Calculated properties

formula & space group & case & functional & remark & result \\
\hline
Mg3SeS2 & Immm & electrons & r²SCAN with spin–orbit coupling & - & largest ratio of power factor to scattering time at 300 K 7.5 ×10¹⁰ W/(m K² s); largest ratio of power factor to scattering time at 600 K 21 ×10¹⁰ W/(m K² s); largest ratio of power factor to scattering time at 900 K 38 ×10¹⁰ W/(m K² s) \\
FGeO4P & #62 & electrons in the conduction band & r²SCAN with spin–orbit coupling & - & largest ratio of power factor to scattering time at 300 K 3.1 ×10¹⁰ W/(m K² s); largest ratio of power factor to scattering time at 600 K 8.6 ×10¹⁰ W/(m K² s); largest ratio of power factor to scattering time at 900 K 16 ×10¹⁰ W/(m K² s) \\
SrHfTeO6 & P-31c & - & r2SCAN & - & strongest infrared line wavenumber 452 cm^-1; integrated IR intensity (strongest peak) 2171 km/mol; infrared intensity sum 6154 km/mol; maximum polar-mode LO frequency ωLO 714 cm^-1 \\
Au4Cd2Sr & #139 & - & PBEsol with spin–orbit coupling & - & resistivity temperature coefficient α at 300 K 0.34 % per K; resistivity ρ at T = 77 K 3.0 μΩ-cm; ρ_wire (8 nm, 300 K, best of three axes) 30 μΩ-cm; current-weighted carrier mean free path ℓ (300 K) 15 nm; Drude lifetime τD at T = 300 K 16 fs; Wiedemann–Franz electronic thermal conductivity at 300 K 55 W m⁻¹ K⁻¹ \\
BBrC3CsF9 & #198 & - & r2SCAN & without LO-TO splitting & maximum zone-center phonon frequency (no LO-TO splitting) 1262 cm^-1 \\
aluminium vanadate (AlVO4) & #82 & - & r2SCAN & - & strongest infrared line wavenumber 906 cm^-1; integrated IR intensity (strongest peak) 3670 km/mol; infrared intensity sum 6674 km/mol; maximum polar-mode LO frequency ωLO 1075 cm^-1 \\
Ba2La2O12W2Zn & #148 & - & r2SCAN & - & root-mean-square displacement of Ba along one axis at 0 K 0.038 Å; root-mean-square displacement of La along one axis at 0 K 0.034 Å; root-mean-square displacement of Zn along one axis at 0 K 0.041 Å; root-mean-square displacement of W along one axis at 0 K 0.027 Å; root-mean-square displacement of O along one axis at 0 K 0.060 Å \\
Gd3O24Y13 & #5 & - & r²SCAN and HSE06 & - & largest thickness-shear coupling k² 0.0 %; maximum effective transverse piezoelectric coefficient e31,f 0.01 C m⁻²; maximum energy harvesting figure of merit 0 GPa \\
Ca2O8Ti3 & #12 & - & r2SCAN & without LO-TO splitting & maximum zone-center phonon frequency (no LO-TO splitting) 697 cm^-1 \\
ordered CdTe0.875Se0.125 & #216 & Te 3d core-level photoemission, reference: NiTe2, in space group 164 & r2SCAN & - & core-level binding energy referenced to the VBM 571.99 eV; binding energy shift ΔEB -0.63 eV; initial-state BE shift -1.55 eV; BE shift due to core-hole screening 0.93 eV \\
BaIrSbO6 & P312 & - & r²SCAN and HSE06 & signs depend on the cell's orientation & piezoelectric coefficient e14 0.03 C m⁻²; piezoelectric coefficient e22 -0.15 C m⁻² \\
rock-salt scandium phosphide & - & p-type conduction & HSE06 with spin–orbit coupling & - & largest ratio of power factor to scattering time at 300 K 0.038 ×10¹⁰ W/(m K² s); largest ratio of power factor to scattering time at 600 K 0.21 ×10¹⁰ W/(m K² s); largest ratio of power factor to scattering time at 900 K 0.53 ×10¹⁰ W/(m K² s) \\
Pb7SnTe8 & Fm-3m & at 300 K & r²SCAN+rVV10 & - & lattice heat conductivity 1.2 W m⁻¹ K⁻¹; κL (isotopically pure) 1.2 W m⁻¹ K⁻¹; phonon thermal conductivity for a grain size of 100 nm 1.1 W m⁻¹ K⁻¹; thermal diffusivity due to phonons 0.99 mm²/s; isochoric heat capacity per unit volume 1.21 MJ/(m³ K); heat-capacity-weighted anharmonic phonon linewidth as a percentage of frequency 6.6 \\
ordered Mg0.5Cd0.5Te & #38 & - & r²SCAN+rVV10 & - & distance between the nearest magnesium and tellurium atoms 2.77 Å; distance between the nearest cadmium and tellurium atoms 2.80 Å \\
O6Ta2V & #12 & at 600 K & r²SCAN+U & - & third- to second-order force ratio F3/F2 in percent at classical thermal displacements 21; percent of heat-carrying phonon scattering due to four-phonon processes 13; percentage of lattice thermal conductivity from wave-like tunnelling 17 \\
BaO6SnTe & #163 & at 600 K & r2SCAN & - & κL along a in a single 100 nm grain 3.3 W m⁻¹ K⁻¹; b-axis κph within one 100 nm crystallite 3.3 W m⁻¹ K⁻¹; intragrain lattice thermal conductivity along c for a grain size of 100 nm 1.5 W m⁻¹ K⁻¹ \\
HPC-bismuth(III) oxide & - & - & r2SCAN & - & powder d_eff 13.7 pm/V; max. d_SHG (all polarizations parallel) 30.8 pm/V; Miller's ratio 0.061 pm/V \\
Ba2S5ZnZr & #36 & - & r²SCAN+rVV10 & - & spontaneous polarization Ps 24.5 μC/cm²; switching energy barrier ΔE (upper limit) 87.9 meV atom⁻¹; upper bound on the polar well depth 87.9 meV atom⁻¹; upper bound on the ideal switching field 43.2 MV/cm; E_nonpolar − E_polar 87.9 meV atom⁻¹ \\
LuNi4Cd & F-43m & - & r2SCAN & - & plasma frequency ωp 3.8 eV; ⟨v_F²⟩^(1/2) 0.34 ×10⁶ m/s; logarithmic average phonon frequency ω_log 19 meV; root-mean-square phonon energy ħω_2 weighted by electron–phonon coupling 21 meV; EPC constant λ × second moment of the phonon energy ⟨ω²⟩ 59 meV²; energy below which phonons contribute 50% of the EPC constant λ 19 meV \\
Co3MnSe4 & P-43m & at 300 K & r2SCAN & - & 50% quantile of the κL-weighted phonon frequency distribution for a 100 nm grain size 53 cm^-1; 90% quantile of the κL-weighted phonon frequency distribution for a 100 nm grain size 146 cm^-1 \\
Ba3N4O9Si6 & #143 & - & r2SCAN & - & u_rms,∥c(Ba, 298 K) 0.095 Å; u_rms,⊥c(Ba, 298 K) 0.085 Å; u_rms,∥c(Si, 298 K) 0.073 Å; u_rms,⊥c(Si, 298 K) 0.060 Å; u_rms,∥c(O, 298 K) 0.094 Å; u_rms,⊥c(O, 298 K) 0.093 Å \\
Ca3LaAs3 & P213 & - & r²SCAN+rVV10 and r²SCAN & - & max. longitudinal piezo coefficient e 0.29 C m⁻²; largest longitudinal piezoelectric charge coefficient 5.3 pC/N; highest piezoelectric d constant for shear deformation 9.2 pC/N; magnitude of the hydrostatic piezoelectric coefficient dh 0.0 pC/N; max. longitudinal piezo voltage constant g 25.9 mV m/N; maximum thickness-mode electromechanical coupling coefficient k_t² 0.5 % \\
BiMg2O6Zr & #146 & - & r²SCAN and HSE06 & - & total (electronic + ionic) dielectric constant 20.5 \\
IrO6PtZn & #163 & at 300 K & r2SCAN & - & median mean free path of heat-carrying phonons 27 nm; median vg (heat carriers) 2.4 km s⁻¹; thermal-conductivity-weighted median phonon lifetime 9.2 ps \\